DFT results

According to HISS+SOC, Be$_3$Ba$_3$AsP$_2$H$_3$ (space group R3, #146) (remark: doubtful: it includes the strain energy of another functional's geometry) has an enthalpy of mixing ΔH$_{mix}$ from the P3m1 end members BaBePH and BaBeAsH of 0.034 meV/atom.